First-principles data

crystal; space group; functional; remark; result
Co7Ir; P-6m2, hexagonal; PBEsol; -; net magnetic moment μ 1.36 μ_B/atom
ordered ScAl0.5In0.5S3; Cm, monoclinic; rev-vdW-DF2; -; volume 21.1 Å3/atom
Ti4W5; P-3m1; PBEsol; -; volume 15.6 Å3/atom
CuNCO; Cmcm, orthorhombic; MS0; doubtful: it includes the strain energy of another functional's geometry; enthalpy of formation 0.47 eV atom⁻¹